Os [P63/mmc, no. 194], dissolved Hf by r2SCAN (remark: this method missed its lab check on differences between solutes) -> equilibrium activation energy for diffusion by the vacancy mechanism, relative to its most stable site 6.04 eV
bare GaN(10-10), surface Ga atom (bonded to 3 N, and to C of the adsorbate; level with the adsorbate-free surface's top heavy atom; one of 2 alike) beside intact adsorbed MgCp2, coverage 1.01 per nm² by PBEsol ΔSCF on r2SCAN+rVV10 geometries (remark: its lab check passed, but had no case like this; partly dissociated, with a bond stretched by over 18%) -> Ga 2p3/2 core-level shift with respect to the substrate line 0.15 eV